DFT results

Within SCAN+rVV10, Co2NiGa in P4/mmm is found to have an electronic DOS in a window of about ±0.4 eV centered on the Fermi energy of 0.713 states/eV per atom, a spin polarisation near the Fermi level of -61.35 % and a maximum site-projected spin moment of 1.631 μB.
AgBiTe2 in R-3m, No. 166 was studied in GGA-PBEsol, where its electronic DOS in a window of about ±0.4 eV centered on the Fermi energy equals 0.238 states/eV per atom.